Simulation summary

With r²SCAN+rVV10, we obtain for KAgCrO4 (space group Cmcm) a ΔE_f of -1.67 eV atom⁻¹.

Calculations on Li₂Pd (space group P6/mmm) with r²SCAN yield a ΔE_f of -0.34 eV atom⁻¹.

With r²SCAN, we obtain for monoclinic NbTe2 (space group C2/m) a ΔE_f of -0.54 eV atom⁻¹.

With r²SCAN, we obtain for NaLuMg(CN2)F4 (space group Pnma) a ΔE_f of -2.60 eV atom⁻¹.